Computed values

[optB86b-vdW] parallel bilayer of Sb2Te3 in AbCaB AbCaB stacking, stacking written from the bottom layer up, anion sites capitalized (remark: not checked against measurements): frequency of the shearing vibration between rigid layers = 10.1 1/cm, ω_LBM (rigid layers) = 21.1 1/cm
[RPBE] a single Ta adatom on Co(0001) under 1.5% of biaxial compression: adatom–Co bond length (shortest) at the lowest-barrier diffusion transition state = 2.23 Å, perpendicular height at the transition state for the most favourable hop, referenced to the clean surface's highest atom = 1.75 Å, q_Bader(TS), lowest-barrier hop = 0.68 e, magnitude of the adatom's Hirshfeld spin moment at the transition state of the lowest-barrier hop = 0.82 Bohr magnetons
[G0W0@ωB97X-D3(BJ)//ωB97X-D3(BJ)] gaseous SiCl(NH2)2, name: diamidochlorosilicon (remark: not checked against measurements): binding energy of occupied level 13, counted from the highest, with levels of like energy grouped = 17.8 eV, binding energy of occupied level 14, counted from the highest, with levels of like energy grouped = 24.8 eV, binding energy of occupied level 15, counted from the highest, with levels of like energy grouped = 26.8 eV, binding energy of occupied level 16, counted from the highest, with levels of like energy grouped = 27.5 eV
[HSE06 at r2SCAN's lattice] zircon-type ZrSiO4, P on the Si site neighboring the H interstitial, charge -2, C1 symmetry, local vibrational mode: the highest of 2, mainly a stretch of P-H (remark: the structure may be metastable in r2SCAN): harmonic vibrational frequency = 2598 1/cm